Formula & Symmetry & expt. & Theory & Remark & Bulk modulus [GPa] \\
\hline
Cs$_2$ZrBr$_6$ (cesium zirconium bromide) & P-3m1 & - & PET-OMAD-S (machine-learned potential) & - & 12 \\
intermetallic LaCoZnGa$_2$ & I-4m2 & - & DFT (PBEsol) & - & 94 \\
Ni5Ag & Cmmm & - & PET-OMat-S (machine-learned potential) & - & 175 \\
Ag1 Cu1 Ga2 S2 Te2 & C2 & - & DFT (PBEsol) & - & 63 \\
intermetallic CoIn$_2$ & I4/mcm & - & DFT (PBEsol) & - & 53 \\
face-centered cubic Sr & - & bulk modulus 11.61 GPa & DFT (PBEsol) & - & 12 \\
K$_2$AuH (potassium gold hydride) & R-3m & - & DFT (PBEsol) & - & 13 \\
Ca2OsO6 & P-3 & - & SevenNet-l3i5+D3(BJ) (machine-learned potential) & - & 74 \\
Ba$_2$ZrTaO$_6$ (barium zirconium tantalum oxide) & P4/mmm & - & MACE-MPA-0 (machine-learned potential) & - & 149 \\
intermetallic Rh$_4$NiAu & P4/mmm & - & DFT (PBEsol) & - & 252 \\
Al3 As5 In3 Sb1 & Cm & - & MACE-MPA-0 (machine-learned potential) & - & 45 \\
intermetallic HfAu$_4$ & I4/m & - & MACE-MPA-0 (machine-learned potential) & - & 154 \\
YPt$_3$P (yttrium platinum phosphide) & P4mm & - & PET-MAD-S 1.6 (machine-learned potential) & - & 157 \\
intermetallic CaLaNiCu & Amm2 & - & SevenNet-0 (machine-learned potential) & - & 50 \\
Ca$_3$Si$_5$ (calcium silicide) & P-62m & - & hybrid DFT (HSE06) & - & 53 \\
Cu$_2$HfP$_2$ (copper hafnium phosphide) & P-3m1 & - & DFT (r2SCAN) & - & 142 \\
intermetallic Fe$_6$Ga$_3$Al$_2$V & Immm & - & DFT (PBEsol) & - & 210 \\
TaFeCoSi (tantalum iron cobalt silicide) & F-43m & - & hybrid DFT (HSE06) & - & 235 \\
ZrCu2Ga2 & I4/mmm & - & MACE-MPA-0 (machine-learned potential) & - & 118 \\
Na$_2$Li$_2$BaP$_2$ (sodium lithium barium phosphide) & R-3m & - & SG4 & - & 36 \\
ScHf4Ti & Amm2 & - & DFT (PBEsol) & - & 103 \\
intermetallic Nb$_2$RuAl$_3$ & R-3m & - & hybrid DFT (HSE06) & - & 182 \\
intermetallic FeRh$_3$AlGa & I4/mmm & - & DFT (PBEsol) & - & 217 \\
intermetallic Hf$_3$Ru$_6$InGa$_2$ & Immm & - & DFT (PBEsol) & - & 212 \\
intermetallic CdLa$_3$Y$_2$ & P4/mmm & - & DFT (r2SCAN) & - & 35 \\
intermetallic ZnRuGa & Pmmm & - & hybrid DFT (HSE06) & - & 130 \\
intermetallic MgZnAl & F-43m & - & hybrid DFT (HSE06) & - & 56 \\
CaZn4 & I4/mmm & - & PET-MAD-S 1.6 (machine-learned potential) & doubtful: it relaxed to a cell whose proportions differ from the given one's by over 8% & 56 \\
As2 P1 Sc6 Se3 & C2/m & - & DFT (PBEsol) & - & 95 \\
As5 Ga1 In6 P2 & R3m & - & PET-OMAD-S (machine-learned potential) & - & 57 \\
ordered Mo$_{0.5}$W$_{0.5}$S$_3$ & C2/m & - & hybrid DFT (HSE06) & - & 87 \\
Cd4 S1 Se3 Te2 Zn2 & C2 & - & PET-OMAD-S+D3(BJ) (machine-learned potential) & - & 57 \\